Relaxed structures from a DFT study of interstitial H near the interface of amorphous Al2O3 on amorphous SiO2

They can include metastable forms and reference structures, such as a clean host or a free molecule. Learned potentials proposed many of the starting structures, and made any amorphous part.

A periodic cell (Al52HO148Si35, charge +1), relaxed in HSE06:
236
Lattice="11 0 0 0 11 0 0 0 24.3453" pbc="T T T"
Al 2.381 8.393 0.048
Al 5.364 1.003 0.125
Al 2.51 2.905 0.15
O 2.882 6.335 0.211
Si 7.123 7.414 0.263
O 1.054 1.952 0.379
Si 8.898 5.151 0.424
O 4.18 8.711 0.362
O 4.087 2.162 0.518
Al 6.004 4.821 0.596
O 2.352 10.282 0.603
Al 0.855 0.215 0.753
Al 10.526 2.807 0.854
O 9.475 1.52 1.202
O 7.652 4.35 1.161
O 6.067 6.544 1.196
Al 9.851 7.753 1.224
O 8.093 8.298 1.262
Al 3.816 10.031 1.591
O 5.136 0.193 1.737
O 9.556 6.031 1.655
O 1.865 7.983 1.702
O 2.647 3.697 1.78
Al 2.394 6.308 1.941
O 5.445 4.109 2.092
Al 4.182 2.946 2.183
O 10.931 3.546 2.408
O 0.618 10.86 2.51
Al 8.511 1.256 2.566
O 10.519 8.523 2.593
Al 7.418 9.089 2.832
O 7.492 10.832 2.784
Al 5.443 6.766 2.928
Al 1.258 9.189 2.862
Al 7.136 4.102 3.001
Al 10.329 5.142 2.999
O 1.206 5.534 2.981
O 5.825 8.444 2.996
O 7.093 2.264 3.106
Al 1.529 3.683 3.203
O 3.697 6.429 3.192
O 3.07 9.874 3.173
Al 5.931 0.856 3.253
O 4.421 1.987 3.637
O 8.765 4.366 3.706
Al 0.323 0.877 3.912
O 1.656 1.998 3.914
O 6.375 5.603 3.949
O 9.599 1.344 3.974
O 8.404 8.419 4.104
O 10.154 6.27 4.327
Al 10.2 7.997 4.321
O 2.774 4.064 4.45
O 0.972 8.558 4.51
Al 3.868 10.29 4.67
O 5.554 10.836 4.687
Al 3.029 5.754 4.772
Al 3.164 2.338 4.989
Al 9.126 5.193 5.343
Al 9.402 2.395 5.381
O 10.865 3.336 5.399
O 0.257 10.895 5.453
O 3.008 0.535 5.604
O 3.556 8.815 5.617
O 4.397 5.727 5.836
Al 6.218 5.943 5.764
Al 7.888 8.22 5.797
O 8.009 6.398 6.031
Al 1.871 8.336 5.958
O 8.374 3.653 6.078
O 1.986 6.599 6.127
Al 6.493 0.031 6.229
O 6.111 7.731 6.172
O 9.84 8.35 6.195
O 7.973 10.038 6.158
Al 9.704 10.442 6.402
Al 1.607 0.153 6.573
O 6.56 1.659 6.642
O 9.509 1.245 6.712
O 3.525 2.965 6.7
O 10.299 5.483 6.728
Al 4.727 8.524 6.879
Al 10.974 3.929 7.01
O 6.088 4.599 7.031
Al 7.1 3.172 7.152
Al 4.324 4.561 7.267
O 5.594 9.994 7.273
O 1.682 9.517 7.352
Al 9.794 6.914 7.588
O 1.27 1.449 7.7
O 1.533 4.235 7.688
Al 1.812 5.952 7.829
Al 2.508 2.815 8.241
O 10.091 10.501 8.176
Al 10.511 1.328 8.283
O 3.509 5.872 8.344
O 10.13 3.107 8.369
O 0.426 6.958 8.482
O 8.735 8.11 8.525
O 3.988 8.739 8.52
O 8.706 5.703 8.747
O 7.361 3.3 8.958
O 4.246 3.633 8.992
Al 2.424 9.38 9.005
Al 5.659 9.594 9.006
Al 8.842 9.734 9.093
Al 8.976 4.055 9.314
Al 7.705 6.979 9.396
O 7.276 10.383 9.358
O 6.204 7.915 9.638
O 5.016 0.098 9.736
Al 5.832 3.658 9.828
O 1.925 2.721 9.937
O 2.406 10.835 9.989
Al 3.704 5.319 10.117
O 10.837 1.008 10.158
O 1.721 5.449 10.192
Al 0.662 6.873 10.253
O 1.872 8.211 10.301
O 5.619 5.296 10.393
Al 6.608 0.647 10.528
Al 1.609 1.237 10.817
O 9.525 9.849 10.784
O 8.286 1.143 10.892
O 9.763 4.155 10.869
O 5.935 2.403 11.098
O 7.789 6.731 11.13
O 3.984 6.853 11.114
H 10.036 9.063 11.121
Al 4.002 10.798 11.138
Si 9.681 0.477 11.195
Al 5.834 6.962 11.223
O 10.307 7.44 11.22
Al 1.517 3.949 11.275
Si 2.909 7.958 11.615
O 3.315 4.146 11.678
O 3.666 9.293 11.895
O 5.78 10.916 11.958
O 3.078 0.969 12.079
O 0.929 2.337 12.182
O 7.587 3.982 12.245
Si 9.024 7.053 12.163
Si 9.172 4.261 12.37
Si 6.428 2.963 12.606
O 0.886 4.92 12.611
O 10.205 0.573 12.699
O 1.944 7.343 12.731
O 6.016 7.752 12.78
O 9.301 5.73 13.015
O 8.565 8.247 13.134
Si 10.795 1.98 13.321
O 5.299 3.863 13.322
Si 3.694 4.028 13.276
O 9.712 3.141 13.365
Si 6.078 0.246 13.516
O 6.856 1.684 13.498
Si 1.62 5.963 13.569
Si 3.231 1.108 13.717
Si 7.061 8.405 13.808
O 3.099 2.694 13.994
O 3.063 5.315 14.027
O 6.887 10.011 14.11
O 4.647 0.514 14.204
O 2.119 0.211 14.445
O 0.664 6.406 14.761
O 0.138 1.715 14.853
O 7.028 7.715 15.256
Si 1.064 0.624 15.609
O 0.254 10.367 16.149
Si 10.985 6.52 16.21
O 9.802 5.436 16.433
O 10.355 7.995 16.429
O 1.844 1.331 16.797
Si 6.864 7.832 16.86
O 1.154 6.276 17.276
O 5.399 7.28 17.25
Si 10.694 9.334 17.264
O 7.098 9.408 17.291
O 8.154 1.177 17.585
O 7.801 6.716 17.551
O 1.715 3.745 17.673
Si 8.842 5.507 17.749
O 8.196 4.003 17.929
O 3.211 8.31 17.926
O 9.447 9.973 18.036
Si 1.881 2.221 18.125
Si 7.965 10.582 18.065
Si 1.867 5.236 18.262
O 3.424 5.68 18.282
Si 4.221 7.1 18.306
O 0.726 8.982 18.435
Si 8.012 2.511 18.571
O 3.311 2 18.845
O 9.751 6.048 18.981
Si 2.216 8.988 18.994
O 0.758 1.697 19.189
O 6.529 2.279 19.211
O 2.637 10.505 19.234
O 7.284 10.761 19.533
O 1.113 5.234 19.701
O 9.06 2.425 19.826
Si 3.336 0.776 19.908
O 4.723 7.251 19.855
Si 6.338 0.945 20.133
O 4.838 0.396 20.212
Si 10.669 5.726 20.277
O 2.35 8.116 20.352
Si 0.805 1.382 20.796
O 9.725 4.688 21.065
Si 3.673 7.512 21.068
O 2.388 1.207 21.173
Si 9.588 3.118 21.206
O 10.97 0.102 21.285
O 10.985 6.821 21.385
O 6.634 1.329 21.643
O 0.087 2.605 21.557
O 3.379 6.191 21.934
O 4.311 8.617 22.057
O 9.924 8.962 22.119
O 8.583 2.808 22.426
Si 10.105 10.5 22.53
Si 0.006 7.857 22.607
O 8.67 0.203 22.721
Si 7.721 1.495 22.805
O 1.513 8.337 22.931
O 2.499 4.065 23.262
Si 3.434 5.361 23.313
Si 5.049 9.149 23.354
O 5.108 10.719 23.379
O 6.464 8.373 23.535
O 4.963 4.909 23.62
O 7.989 6.221 23.899
O 10.473 7.345 24.047
O 10.827 10.511 23.957
O 6.894 1.718 24.172
O 9.995 4.162 24.235

A periodic cell (Al52HO148Si35, charge +1), relaxed in HSE06:
236
Lattice="11 0 0 0 11 0 0 0 24.3453" pbc="T T T"
Al 5.36 0.985 0.129
Al 2.377 8.362 0.062
Al 2.502 2.888 0.171
O 2.865 6.312 0.223
Si 7.122 7.398 0.274
O 1.051 1.927 0.392
Si 8.898 5.131 0.436
O 4.178 8.683 0.368
O 4.079 2.142 0.529
Al 5.994 4.805 0.596
O 2.358 10.252 0.617
Al 0.865 0.188 0.764
Al 10.522 2.785 0.861
O 9.459 1.506 1.203
O 7.645 4.339 1.169
O 6.055 6.529 1.192
Al 9.851 7.731 1.25
O 8.09 8.273 1.285
Al 3.821 9.998 1.607
O 5.136 0.168 1.74
O 9.571 6.002 1.666
O 1.85 7.949 1.712
O 2.633 3.672 1.805
Al 2.383 6.274 1.958
O 5.438 4.085 2.087
Al 4.175 2.927 2.195
O 10.933 3.532 2.407
O 0.627 10.823 2.518
Al 8.507 1.241 2.575
O 10.519 8.5 2.622
O 7.492 10.815 2.796
Al 5.428 6.745 2.926
Al 1.262 9.149 2.886
Al 7.416 9.07 2.855
Al 7.132 4.089 3.005
Al 10.326 5.112 3.028
O 1.214 5.508 3.034
O 5.821 8.423 3.007
O 7.088 2.246 3.113
Al 1.513 3.65 3.243
O 3.684 6.405 3.196
O 3.078 9.825 3.191
Al 5.927 0.833 3.261
O 4.417 1.959 3.641
O 8.763 4.328 3.727
Al 0.323 0.827 3.922
O 1.641 1.962 3.949
O 6.38 5.591 3.923
O 9.616 1.343 3.969
O 8.409 8.426 4.134
O 10.145 6.262 4.332
Al 10.199 7.986 4.358
O 2.767 4.021 4.478
O 0.984 8.523 4.54
Al 3.872 10.233 4.696
O 5.548 10.806 4.692
Al 2.989 5.726 4.781
Al 3.175 2.295 4.997
Al 9.421 2.45 5.335
O 10.859 3.449 5.338
Al 9.133 5.207 5.37
O 0.25 10.856 5.463
O 3.005 0.488 5.615
Al 6.217 5.941 5.741
O 3.556 8.783 5.677
O 4.407 5.683 5.771
Al 7.892 8.208 5.829
O 7.981 6.39 5.987
Al 1.869 8.291 6.001
O 8.405 3.669 6.107
Al 6.488 0.015 6.23
O 1.979 6.566 6.2
O 6.103 7.718 6.234
O 9.84 8.328 6.239
O 7.974 10.04 6.165
Al 9.685 10.483 6.418
Al 1.603 0.1 6.587
O 6.575 1.649 6.61
O 9.547 1.302 6.676
O 3.595 2.915 6.703
O 10.292 5.533 6.771
Al 0.017 3.993 6.969
O 6.109 4.589 7.001
Al 4.72 8.502 6.958
Al 7.107 3.159 7.126
Al 4.353 4.562 7.22
O 5.593 9.993 7.294
O 1.661 9.474 7.399
O 1.609 4.227 7.6
O 1.284 1.443 7.665
Al 9.855 6.959 7.678
Al 1.876 5.928 7.967
Al 2.52 2.784 8.169
O 10.08 10.562 8.174
Al 10.526 1.374 8.26
O 10.191 3.168 8.348
O 3.655 5.967 8.252
O 8.775 8.158 8.589
O 3.984 8.795 8.596
O 8.664 5.746 8.741
O 0.426 6.901 8.652
O 7.392 3.288 8.934
O 4.307 3.719 8.991
Al 5.671 9.675 9.035
Al 2.392 9.35 9.069
Al 8.986 4.096 9.249
Al 8.896 9.784 9.184
Al 7.692 7.036 9.39
O 7.301 10.43 9.394
O 5.055 0.234 9.711
O 6.201 7.976 9.657
Al 5.895 3.705 9.813
O 1.998 2.707 9.876
O 1.924 5.387 9.902
Al 3.844 5.372 9.997
O 2.39 10.847 9.992
O 10.85 1.103 10.139
O 5.719 5.364 10.36
O 1.891 8.154 10.424
Al 6.663 0.72 10.54
Al 0.768 6.705 10.451
Al 1.585 1.272 10.791
O 9.692 4.237 10.84
O 9.624 9.897 10.793
O 8.32 1.209 10.973
O 5.967 2.5 11.127
Al 1.634 4.009 11.115
O 7.821 6.838 11.14
H 10.231 8.605 11.114
Al 4.014 10.903 11.077
Si 9.716 0.475 11.18
O 4.011 6.826 11.157
Al 5.856 7.027 11.23
O 10.342 7.595 11.315
O 3.333 4.154 11.666
Si 3.027 8.021 11.655
O 3.857 9.331 11.73
O 5.788 0.027 11.954
O 3.012 0.968 12.081
O 0.965 2.583 12.139
O 0.972 5.552 12.066
Si 8.989 7.15 12.222
Si 9.13 4.334 12.345
O 7.549 4.089 12.359
O 10.344 0.691 12.65
Si 6.395 3.04 12.652
O 6.022 7.795 12.798
O 9.354 5.801 12.975
O 2.211 7.618 12.982
O 8.555 8.312 13.218
Si 10.851 2.111 13.273
O 9.771 3.275 13.346
Si 3.642 4.013 13.264
O 5.248 3.931 13.363
Si 6.063 0.31 13.52
Si 1.623 6.178 13.462
O 6.806 1.766 13.559
Si 3.201 1.089 13.719
Si 7.031 8.472 13.844
O 3.089 2.674 13.998
O 2.854 5.242 13.964
O 6.869 10.076 14.121
O 4.615 0.499 14.198
O 2.089 0.196 14.446
O 0.537 6.393 14.603
O 0.204 1.831 14.805
O 6.977 7.761 15.275
Si 1.028 0.67 15.583
Si 10.955 6.533 16.112
O 0.155 10.446 16.106
O 9.763 5.472 16.385
O 10.381 8.025 16.352
O 1.817 1.322 16.796
Si 6.835 7.861 16.88
O 1.166 6.248 17.119
Si 10.678 9.362 17.216
O 5.383 7.288 17.27
O 7.059 9.435 17.305
O 7.789 6.744 17.541
O 8.156 1.188 17.576
O 1.675 3.741 17.65
Si 8.831 5.534 17.726
O 8.202 4.022 17.915
O 3.193 8.315 17.929
O 9.421 9.949 18.015
Si 1.858 2.224 18.117
Si 7.956 10.598 18.064
Si 1.843 5.25 18.182
O 3.401 5.679 18.218
Si 4.193 7.097 18.308
O 0.728 9.014 18.373
Si 8.013 2.528 18.559
O 3.295 2.015 18.826
O 9.747 6.087 18.945
Si 2.2 9.008 18.987
O 0.746 1.704 19.19
O 6.53 2.298 19.2
O 2.627 10.521 19.23
O 7.291 10.783 19.535
O 1.103 5.311 19.626
O 9.06 2.431 19.811
Si 3.331 0.796 19.896
O 4.672 7.219 19.862
Si 6.336 0.965 20.126
O 4.835 0.416 20.186
Si 10.662 5.76 20.244
O 2.321 8.141 20.351
Si 0.802 1.392 20.799
O 9.732 4.696 21.013
Si 3.629 7.507 21.078
O 2.39 1.231 21.164
Si 9.581 3.131 21.19
O 10.985 0.102 21.29
O 10.97 6.828 21.381
O 6.623 1.336 21.639
O 0.073 2.61 21.557
O 3.331 6.183 21.942
O 4.303 8.595 22.063
O 9.922 8.971 22.121
O 8.559 2.836 22.401
Si 10.11 10.508 22.534
Si 10.995 7.857 22.616
O 8.684 0.235 22.709
Si 7.715 1.513 22.796
O 1.508 8.318 22.942
O 2.49 4.043 23.277
Si 3.417 5.345 23.32
Si 5.046 9.127 23.361
O 5.108 10.698 23.383
O 6.465 8.358 23.543
O 4.952 4.904 23.616
O 7.993 6.207 23.912
O 10.829 10.508 23.96
O 10.456 7.351 24.056
O 6.881 1.72 24.162
O 9.987 4.138 24.237

A periodic cell (Al52HO148Si35, net moment 1 μB), relaxed in HSE06:
236
Lattice="11 0 0 0 11 0 0 0 24.3453" pbc="T T T"
Al 5.348 1.004 0.124
Al 2.49 2.906 0.149
Al 2.365 8.416 0.05
O 2.866 6.337 0.211
Si 7.109 7.415 0.263
O 1.032 1.953 0.373
Si 8.875 5.149 0.421
O 4.166 8.716 0.357
O 4.068 2.161 0.51
Al 5.978 4.822 0.596
O 2.351 10.293 0.605
Al 0.847 0.217 0.765
Al 10.502 2.803 0.857
O 7.626 4.352 1.149
O 9.447 1.518 1.201
O 6.048 6.545 1.188
Al 9.834 7.756 1.233
O 8.077 8.302 1.26
O 9.54 6.031 1.643
Al 3.811 10.024 1.606
O 5.124 0.196 1.732
O 1.853 7.996 1.699
O 2.625 3.688 1.774
Al 2.375 6.318 1.941
O 5.42 4.104 2.083
Al 4.159 2.942 2.185
O 10.908 3.541 2.405
O 0.604 10.859 2.515
Al 8.496 1.261 2.579
O 10.508 8.521 2.601
Al 7.399 9.091 2.84
O 7.478 10.834 2.786
O 1.18 5.53 2.949
Al 5.422 6.772 2.928
Al 1.244 9.188 2.878
Al 7.116 4.107 3.002
Al 10.307 5.141 2.993
O 5.796 8.455 2.965
O 7.072 2.267 3.096
Al 1.506 3.683 3.199
O 3.676 6.433 3.189
O 3.056 9.875 3.18
Al 5.912 0.86 3.259
O 4.4 1.985 3.635
O 8.744 4.382 3.687
Al 0.306 0.873 3.928
O 1.638 1.997 3.904
O 6.351 5.604 3.93
O 9.586 1.353 3.978
O 8.381 8.389 4.091
O 10.154 6.262 4.324
Al 10.185 7.989 4.335
O 2.753 4.065 4.437
O 0.966 8.547 4.517
Al 3.85 10.286 4.687
O 5.534 10.834 4.68
Al 3.022 5.75 4.782
Al 3.139 2.335 4.994
Al 9.119 5.185 5.345
Al 9.398 2.374 5.414
O 10.855 3.326 5.409
O 0.234 10.891 5.457
O 2.976 0.53 5.601
O 3.551 8.802 5.617
O 4.396 5.706 5.822
Al 6.21 5.935 5.76
Al 7.882 8.209 5.801
O 7.989 6.384 6.004
Al 1.865 8.325 5.97
O 8.362 3.646 6.06
O 1.987 6.585 6.123
O 7.965 10.035 6.106
Al 6.496 0.028 6.222
O 6.097 7.725 6.159
O 9.825 8.338 6.183
Al 9.681 10.428 6.44
Al 1.578 0.147 6.589
O 6.557 1.664 6.604
O 9.486 1.233 6.738
O 3.512 2.956 6.691
O 10.286 5.479 6.726
Al 4.723 8.52 6.887
Al 10.966 3.927 7.024
O 6.084 4.586 7.013
Al 7.099 3.166 7.152
Al 4.325 4.543 7.266
O 1.681 9.509 7.349
O 5.591 9.992 7.254
Al 9.807 6.909 7.615
O 1.253 1.454 7.699
O 1.534 4.228 7.683
Al 1.831 5.939 7.842
O 10.107 10.482 8.181
Al 10.495 1.314 8.327
Al 2.5 2.803 8.253
O 3.533 5.87 8.328
O 10.112 3.11 8.37
O 0.455 6.958 8.456
O 8.754 8.119 8.515
O 3.991 8.744 8.516
O 8.706 5.699 8.748
O 7.346 3.306 8.951
O 4.24 3.62 8.977
Al 2.427 9.381 9.007
Al 5.697 9.602 8.994
Al 8.92 9.713 9.223
Al 8.967 4.05 9.338
O 7.305 10.38 9.32
Al 7.735 7 9.403
O 6.21 7.912 9.613
O 5.044 0.113 9.708
Al 5.821 3.652 9.832
O 1.919 2.705 9.945
O 2.429 10.86 9.95
Al 3.709 5.328 10.117
O 10.809 1.042 10.167
O 1.749 5.443 10.16
Al 0.674 6.869 10.234
O 1.891 8.203 10.293
O 5.61 5.292 10.387
Al 6.647 0.643 10.501
Al 1.557 1.212 10.824
O 9.497 9.888 10.834
O 8.267 1.244 10.87
O 9.757 4.158 10.887
O 5.904 2.413 11.104
O 7.774 6.75 11.132
O 3.997 6.861 11.11
Al 4.014 10.829 11.1
Si 9.617 0.439 11.184
Al 5.851 6.967 11.211
O 10.315 7.264 11.173
Al 1.519 3.943 11.269
Si 2.928 7.975 11.604
O 3.319 4.149 11.677
O 3.683 9.317 11.855
O 5.796 10.923 11.934
O 3.087 0.982 12.064
Si 9.049 7.084 12.135
H 0.978 10.3 12.062
O 0.922 2.351 12.195
O 7.584 3.983 12.245
Si 9.163 4.3 12.386
Si 6.426 2.963 12.597
O 0.907 4.95 12.588
O 10.093 0.663 12.711
O 1.992 7.373 12.755
O 6.008 7.764 12.772
O 9.254 5.764 13.036
O 8.572 8.253 13.136
Si 10.756 2.018 13.31
O 5.303 3.867 13.33
Si 3.7 4.028 13.272
O 9.736 3.231 13.419
Si 6.084 0.247 13.493
O 6.848 1.689 13.502
Si 1.64 5.981 13.551
Si 3.238 1.111 13.696
Si 7.073 8.412 13.783
O 3.108 2.693 13.995
O 3.069 5.313 14.032
O 6.883 10.014 14.107
O 4.649 0.504 14.184
O 2.13 0.217 14.442
O 0.133 1.727 14.842
O 0.682 6.412 14.755
O 7.016 7.722 15.242
Si 1.058 0.64 15.581
O 0.26 10.375 16.135
Si 10.988 6.529 16.188
O 9.807 5.444 16.429
O 10.353 8.001 16.417
O 1.826 1.337 16.791
Si 6.859 7.84 16.837
Si 10.694 9.345 17.241
O 1.145 6.292 17.275
O 5.398 7.289 17.254
O 7.092 9.415 17.281
O 7.797 6.727 17.539
O 8.15 1.188 17.573
O 1.702 3.757 17.675
Si 8.841 5.522 17.736
O 8.194 4.016 17.923
O 3.208 8.323 17.927
O 9.445 9.984 18.016
Si 7.962 10.59 18.043
Si 1.868 2.229 18.111
Si 1.856 5.25 18.256
O 3.414 5.691 18.281
Si 4.216 7.109 18.303
O 0.717 8.993 18.424
Si 8.01 2.522 18.556
O 3.3 2.008 18.831
O 9.739 6.062 18.979
Si 2.204 8.996 18.988
O 0.751 1.709 19.186
O 6.527 2.289 19.2
O 2.623 10.512 19.24
O 7.281 10.769 19.514
O 1.104 5.251 19.699
O 9.056 2.433 19.814
Si 3.328 0.789 19.897
O 4.71 7.255 19.857
Si 6.335 0.951 20.114
O 4.832 0.407 20.191
Si 10.658 5.74 20.272
O 2.335 8.121 20.346
Si 0.801 1.396 20.792
O 9.715 4.697 21.057
Si 3.656 7.517 21.066
O 2.387 1.228 21.165
Si 9.577 3.126 21.195
O 10.974 0.113 21.287
O 10.969 6.828 21.39
O 6.631 1.322 21.626
O 0.075 2.615 21.553
O 3.358 6.196 21.932
O 4.297 8.622 22.053
O 9.92 8.977 22.113
O 8.563 2.818 22.408
Si 10.106 10.513 22.531
Si 10.995 7.869 22.61
O 8.672 0.22 22.719
Si 7.708 1.503 22.794
O 1.505 8.345 22.928
O 2.482 4.067 23.26
Si 3.415 5.366 23.314
Si 5.037 9.151 23.352
O 5.104 10.722 23.37
O 6.45 8.371 23.53
O 4.946 4.913 23.611
O 7.979 6.228 23.893
O 10.827 10.517 23.957
O 10.461 7.37 24.051
O 6.873 1.726 24.154
O 9.971 4.157 24.23

A periodic cell (Al52HO148Si35, charge -1), relaxed in HSE06:
236
Lattice="11 0 0 0 11 0 0 0 24.3453" pbc="T T T"
Al 5.367 1.035 0.14
Al 2.472 2.911 0.133
Al 2.345 8.492 0.068
O 2.849 6.372 0.237
O 0.989 1.984 0.338
Si 7.108 7.472 0.308
Si 8.844 5.194 0.45
O 4.145 8.781 0.352
O 4.064 2.176 0.493
Al 5.941 4.878 0.625
O 2.328 10.366 0.556
Al 0.799 0.249 0.744
Al 10.467 2.842 0.849
O 9.42 1.543 1.199
O 7.588 4.394 1.155
O 6.035 6.597 1.213
Al 9.84 7.783 1.296
O 8.087 8.35 1.302
Al 3.771 10.114 1.585
O 5.133 0.225 1.743
O 2.596 3.671 1.748
O 9.507 6.066 1.673
O 1.859 8.079 1.722
Al 2.357 6.396 1.964
O 5.383 4.126 2.085
Al 4.132 2.955 2.187
O 10.874 3.578 2.394
O 0.565 10.892 2.492
Al 8.459 1.321 2.586
O 10.524 8.532 2.663
O 7.465 10.879 2.835
O 1.148 5.564 2.9
Al 7.411 9.135 2.894
Al 7.079 4.141 3.028
Al 10.277 5.172 3.021
Al 5.402 6.826 2.958
O 5.815 8.493 2.997
Al 1.234 9.233 2.951
O 7.026 2.304 3.104
O 3.018 9.988 3.147
Al 1.49 3.737 3.164
O 3.662 6.48 3.199
Al 5.896 0.874 3.32
O 4.367 1.977 3.625
O 8.71 4.423 3.691
Al 0.253 0.923 3.89
O 1.571 2.067 3.904
O 6.29 5.614 3.935
O 9.559 1.46 3.96
O 8.405 8.464 4.144
O 2.802 4.098 4.347
O 10.143 6.285 4.354
Al 10.219 8.016 4.419
O 0.974 8.625 4.607
Al 3.803 10.349 4.674
Al 3.029 5.768 4.8
O 5.497 10.869 4.771
Al 3.097 2.374 4.963
Al 9.407 2.439 5.429
O 10.807 3.472 5.441
Al 9.112 5.184 5.386
O 0.127 10.986 5.419
O 3.567 8.819 5.457
O 2.913 0.593 5.562
Al 6.198 5.922 5.767
Al 7.86 8.201 5.832
O 4.362 5.791 5.923
O 8.282 3.624 6.041
O 7.947 6.38 5.971
O 1.909 6.55 5.981
Al 1.952 8.347 6.079
O 6.08 7.725 6.151
O 9.783 8.37 6.236
O 7.843 10.008 6.252
Al 6.318 10.926 6.425
Al 1.489 0.268 6.538
Al 9.595 10.48 6.45
O 3.447 3.012 6.626
O 9.411 1.289 6.739
O 6.451 1.561 6.83
O 10.214 5.546 6.778
Al 4.571 8.298 6.799
O 6.088 4.524 6.932
Al 0.026 4.063 7.072
Al 7.077 3.097 7.198
Al 4.381 4.447 7.317
O 1.59 9.702 7.288
O 5.274 9.823 7.431
O 1.193 1.607 7.631
O 1.586 4.413 7.713
Al 9.861 6.981 7.683
Al 2.083 6.17 7.791
O 3.065 7.92 7.759
Al 2.496 2.903 8.223
O 10.083 10.556 8.163
Al 10.459 1.398 8.299
O 10.114 3.195 8.367
O 3.657 5.637 8.489
O 0.52 7.024 8.474
O 8.769 8.158 8.576
O 8.706 5.749 8.814
O 4.381 3.337 8.882
Al 2.375 9.258 8.881
O 7.338 3.366 8.985
Al 5.72 9.644 9.156
Al 8.917 9.779 9.202
O 7.304 10.447 9.221
Al 8.956 4.087 9.371
Al 7.738 7.047 9.447
H 4.004 9.209 9.521
O 6.163 7.912 9.642
O 2.274 10.853 9.779
O 5.125 0.171 9.942
O 1.921 2.814 9.911
Al 5.8 3.593 9.896
O 10.849 1.091 10.114
Al 3.7 5.392 10.28
O 1.778 5.526 10.309
Al 0.682 6.912 10.255
O 1.885 8.244 10.379
Al 6.766 0.683 10.548
O 5.571 5.242 10.504
Al 1.546 1.295 10.709
O 8.388 1.39 10.665
O 9.491 9.96 10.809
Al 3.72 10.685 10.827
O 9.749 4.199 10.93
Si 9.648 0.513 11.119
O 5.978 2.387 11.22
O 7.763 6.802 11.181
O 4.023 6.945 11.184
O 10.311 7.302 11.198
Al 1.517 3.989 11.298
Al 5.867 6.96 11.303
O 3.343 4.149 11.708
Si 2.919 8.031 11.691
O 2.989 0.933 11.884
O 3.619 9.404 11.995
O 6.585 10.695 11.962
O 0.928 2.393 12.14
Si 9.056 7.128 12.176
O 7.612 4.003 12.377
Si 9.19 4.333 12.442
O 10.102 0.72 12.654
Si 6.482 2.943 12.709
O 0.922 4.934 12.674
O 2.046 7.357 12.856
O 6.019 7.728 12.886
O 9.28 5.808 13.074
O 8.575 8.284 13.194
Si 10.796 2.045 13.276
Si 3.729 3.968 13.298
Si 6.302 0.168 13.442
O 5.327 3.833 13.415
Si 3.283 1.01 13.5
O 9.799 3.268 13.467
O 6.936 1.682 13.617
Si 1.686 5.952 13.618
O 4.737 0.429 13.787
O 3.142 2.576 13.897
Si 7.087 8.399 13.886
O 3.093 5.229 14.095
O 2.237 0.135 14.368
O 6.842 9.958 14.357
O 0.244 1.69 14.776
O 0.757 6.377 14.848
O 7.095 7.641 15.327
Si 1.179 0.604 15.499
O 0.347 10.378 16.108
Si 0.036 6.516 16.257
O 9.828 5.46 16.486
O 10.429 8.002 16.459
O 1.96 1.322 16.701
Si 6.89 7.793 16.909
Si 10.751 9.38 17.227
O 5.432 7.199 17.303
O 1.151 6.243 17.383
O 7.095 9.371 17.367
O 8.156 1.177 17.567
O 1.646 3.684 17.724
O 7.841 6.725 17.664
Si 8.881 5.512 17.804
O 8.229 4.006 17.942
O 3.171 8.142 17.879
O 9.475 10.006 17.969
Si 1.892 2.14 18.066
Si 7.981 10.58 18.055
Si 1.864 5.165 18.321
O 3.441 5.559 18.32
Si 4.224 6.991 18.317
O 0.763 9.079 18.438
Si 8.037 2.509 18.552
O 3.301 1.986 18.852
Si 2.271 8.957 18.927
O 2.882 10.426 19.036
O 0.77 1.486 19.068
O 9.785 6.003 19.063
O 6.547 2.3 19.184
O 7.327 10.794 19.54
Si 3.382 0.709 19.845
O 9.083 2.402 19.81
O 1.143 5.18 19.78
O 4.691 7.212 19.869
Si 6.381 0.985 20.133
O 4.882 0.449 20.258
O 2.358 8.177 20.346
Si 10.697 5.665 20.358
Si 0.79 1.262 20.691
O 2.347 0.969 21.085
O 9.735 4.622 21.13
Si 3.658 7.542 21.082
O 10.804 0.125 21.247
Si 9.68 3.038 21.189
O 0.233 2.606 21.375
O 0.017 6.738 21.488
O 6.709 1.432 21.618
O 3.331 6.241 21.961
O 4.342 8.648 22.041
O 9.944 8.91 22.093
O 8.825 2.583 22.472
Si 10.033 10.451 22.52
Si 0.027 7.844 22.652
O 8.537 0.014 22.754
Si 7.757 1.422 22.827
O 1.528 8.367 22.925
O 2.478 4.095 23.261
Si 3.394 5.405 23.341
Si 5.039 9.198 23.359
O 5.113 10.77 23.36
O 4.932 4.967 23.621
O 6.45 8.428 23.574
O 7.98 6.297 23.92
O 10.798 10.539 23.916
O 10.508 7.421 24.12
O 6.907 1.723 24.159
O 9.928 4.206 24.235
